Simulation summary

[r²SCAN] amorphous InGaZnO4 (a-InGaZnO4), O atom (bonded to 2 In and 2 Ga; 3.88 Å from the defect) at interstitial H (charge -1; as H on metal; nearest metals In at 1.8 Å, Zn at 2.0 Å, Ga at 2.9 Å, Ga at 3.0 Å and Ga at 3.2 Å) (remark: not checked against measurements; a learned potential made the glass; usually not the lowest form at this charge; includes a lasting rearrangement of the glass; without the cell's charged background, about 0.2 eV higher per unit of positive charge; with the core hole its sign may differ): initial-state O 1s core-level binding energy shift relative to the O average in the defect-free film = 0.06 eV, initial-state chemical shift of the O 1s XPS binding energy from the same atom's defect-free value = 0.09 eV